Simulation summary

We ran optPBE-vdW on the (001) surface of UTcC2 in Pnma (5.5 Å film) and found that its WF is 4.91 eV.
When a (100) slab of Pd2Au6Al (film thickness ~14 Å, plane indexed on the ordered lattice, Pt replacing the outermost Au atoms) is calculated with hybrid DFT (HSE06), the WF is 5.07 eV.
We ran AM05 on ScNiAl4 (110) in #11 (film thickness 11.4 Å) and found that its WF is 3.72 eV.
When NbV2C2 (11-20) in #166 (film thickness 10.5 Å) is calculated with vdW-DF2, the WF is 4.19 eV.
We ran r²SCAN+SOC on InBi (11-20) in #187 (film thickness 8.6 Å) and found that its WF is 4.10 eV.
We ran hybrid DFT (HSE06) on a (100) slab of Ta4Co5 (≈12-Å-thick layer, film plane {110} in the underlying cubic frame, outermost Co exchanged for Ru) and found that its WF is 3.89 eV.
When ordered In0.5Al0.5P0.5Sb0.5 (001) in #11 (film thickness 9.7 Å) is calculated with r²SCAN+SOC, the WF is 4.38 eV.
When the (0001) surface of Sc3Zr in P63/mmc (7.6 Å film) is calculated with DFT (PBEsol), the WF is 3.84 eV.